First-principles data

crystal	symmetry	case	measured	theory	remark	result
NbMo2Se4Te2	P-6m2	+0.8% uniaxial deformation along [11-20]	-	r2SCAN+D3(BJ)	-	unit cell dimension a 3.378 angstrom; unit cell dimension c 20.91 angstrom; mass per unit volume 6.837 g/cm³; average nearest-neighbour interatomic distance 2.620 angstrom; shortest Te–neighbor distance in the first coordination shell 2.780 angstrom; maximum distance from Te to its first-shell neighbors 2.781 angstrom
Ne	Im-3m	+1% (001) biaxial strain	unstrained Ne (solid, Fm-3m): exciton binding energy 4080 meV, or 4.08 eV	HSE06+BSE	-	binding energy E_bind of the lowest momentum-direct exciton 3.937 eV; EX (lowest bright state) 10.75 eV; BSE refractive index at 589 nm 1.164
SrCu2GeTe4	I-42m	-	-	HSE06	doubtful: it includes the strain energy of another functional's geometry	formation energy per atom -0.53 eV atom⁻¹
ordered InSb0.2As0.8	I4/mmm	-	-	PET-OMat-S (machine-learned potential)	-	formation energy per atom 0.00 eV atom⁻¹
cubic double perovskite Ba2ZnWO6	-	-	-	PBEsol	-	bulk modulus B 143 GPa
C6H14N2	P21/c	+2.25% biaxial strain in the (001) plane	-	HSE06+D3	-	unit cell dimension a 5.858 angstrom; lattice constant b 11.04 angstrom; unit cell dimension c 5.374 angstrom; mass per unit volume 1.104 g/cm³; average nearest-neighbour interatomic distance 1.128 angstrom; shortest C–neighbor distance in the first coordination shell 1.091 angstrom
ScTiCo2	P4/mmm	-	-	OFR2	-	formation energy per atom -0.42 eV atom⁻¹
BaPbAu2As2	P-3m1	-	-	LDA	-	DOS near EF (about ±0.2 eV) 0.174 states/eV per atom
RuO4	C2/c	+2% (001) biaxial strain	-	DD-r2SCANH	-	calculated minimum direct band gap 4.861 eV
TiMoN2	P4/mmm	-	-	LDA	-	DOS near EF (about ±0.2 eV) 0.570 states/eV per atom; ⟨vF⟩ 5.520 10⁵ m/s
MgGeO3	P4mm	-	MgGeO3 (phase not stated): formation enthalpy -1208.3 kJ/mol (298 K)	r2SCAN+D3(BJ)	-	formation energy per atom -2.13 eV atom⁻¹
Ru5Au	P4/mmm	-	-	r2SCAN	-	DOS near EF (about ±0.2 eV) 1.065 states/eV per atom; Voigt–Reuss–Hill shear modulus 138.1 GPa; isotropic Young's modulus in the Voigt–Reuss–Hill (VRH) scheme 355.3 GPa; C11 525.6 GPa; C12 117.3 GPa; C13 206.2 GPa
Hf3ScGe4Sb4	Amm2	-	-	r2SCAN	-	mass per unit volume 9.021 g/cm³; average nearest-neighbour interatomic distance 2.832 angstrom
Sc6MnZnN2	R32	-	-	r2SCAN	-	unit cell dimension a 6.237 angstrom; unit cell dimension c 15.35 angstrom; mass per unit volume 4.027 g/cm³; average nearest-neighbour interatomic distance 2.352 angstrom
Mo7Pt	P4/mmm	-	-	PBEsol	-	mass per unit volume 11.70 g/cm³; average nearest-neighbour interatomic distance 2.692 angstrom; unit cell dimension a 4.427 angstrom; unit cell dimension c 6.275 angstrom; mean distance between the Mo site and its first-shell neighbors 2.835 angstrom
ordered TiSe1.75Te0.25	P3m1	-	-	r2SCAN+D3(BJ)	-	DOS near EF (about ±0.4 eV) 0.345 states/eV per atom
Hf2Ir2Co2InPb	P-4m2	-	-	r2SCAN	-	formation energy per atom -0.46 eV atom⁻¹
CrTiSiC3	P3m1	in the unit cell of WTiSiC3	-	HSE06	-	net magnetic moment μ 0.33 μB/atom
Be2Zn5Se2Te5	R3m	-	-	r2SCAN	-	volume per atom 25.3 Å³/atom
CuSbTe2	Amm2	-	-	HSE06	doubtful: it includes the strain energy of another functional's geometry	formation energy per atom 0.02 eV atom⁻¹
TaZr2C2	P63/mmc	-	-	PET-OMat-S (machine-learned potential)	-	lowest zone-center optical phonon frequency (negative if imaginary) -37.00 cm^-1
Cr2NiAu	P4/mmm	+2.4% uniaxial strain along [110]	-	PBEsol	-	unit cell dimension a 3.661 angstrom; unit cell dimension c 3.875 angstrom; mass per unit volume 11.50 g/cm³; average nearest-neighbour interatomic distance 2.557 angstrom; shortest Cr–neighbor distance in the first coordination shell 2.557 angstrom; maximum distance from Cr to its first-shell neighbors 2.665 angstrom
TaNbW4Mo2	P-4m2	-	-	r2SCAN	-	unit cell dimension a 4.516 angstrom; unit cell dimension c 6.389 angstrom; mass per unit volume 15.31 g/cm³; average nearest-neighbour interatomic distance 2.765 angstrom
AgCd2AlSe4	P1	P1 atomic arrangement with 50% mixed pairs	-	PET-OMat-S (machine-learned potential)	-	volume per atom 27.6 Å³/atom